First-principles data

HSE06 run on monoclinic HfO2 (P21/c), Co on Hf's site, charge -2, spin 3/2, about C1 symmetry, nucleus: O with 2 Hf at 1.97 to 2.06 Å and 1 Co at 2.06 Å, 2.06 Å from the atom with the most spin finished: ¹⁷O A_iso = -12.9 MHz, uniaxial hyperfine constant b of the oxygen-17 nucleus (A∥ = a + 2b) = -2.40 MHz, ¹⁷O quadrupole coupling constant = 0.58 MHz, EFG asymmetry parameter η = 0.63, local spin population from Voronoi analysis = 0.041 electrons, s-projected spin magnetization within the atom's PAW sphere = 0.004 electrons
HSE06 + Boltzmann transport with a constant mean free path run on CrSi2-type Sn2Hf, r2SCAN structure (remark: the same calculation in r2SCAN missed its lab check; the mean Hall coefficient's sign depends on the scattering that is assumed) finished: ordinary low-field Hall coefficient RH for B ∥ a at 295 K (negative for electrons) = 0.981 ×10⁻¹⁰ m³/C, ordinary Hall coefficient R0 in the low-field limit (T = 295 K, H ∥ c, negative for electrons) = 0.992 ×10⁻¹⁰ m³/C, ordinary RH at 295 K (low-field limit, directional average, negative if electron-like) = 0.985 ×10⁻¹⁰ m³/C
r2SCAN run on amorphous In-Ga-O with In:Ga = 3:1, Ga atom (bonded to 5 O; 2.51 Å from the defect) at interstitial H (charge -1; as a hydroxyl; nearest metals Ga at 2.4 Å, Ga at 2.5 Å, In at 2.7 Å, Ga at 2.8 Å and In at 3.0 Å) (remark: not checked against measurements; a learned potential made the glass; it may ionize in a larger cell; metals trap two of the electrons, and in HSE06 such forms are almost never as stable as charge +1; includes a lasting rearrangement of the glass; without the cell's charged background, about 0.2 eV higher per unit of positive charge; with the core hole its sign may differ) finished: Ga 1s binding energy shift in the initial-state approximation, relative to the Ga mean in the pristine film = -0.12 eV, Ga 1s binding energy shift in the initial-state approximation, relative to the same atom without the defect = 0.07 eV
r2SCAN+rVV10 run on acetylacetone (enol) adsorbed on fluorinated monoclinic ZrO2(-111), with 18.0 F per nm², coverage 0.75 per nm², intact (remark: not checked against measurements; the surface is metastable, as it has a lower form; a bond of the surface opens) finished: adsorption energy, defined as E(adsorbate/surface) − E(surface) − E(free adsorbate) = -1.37 eV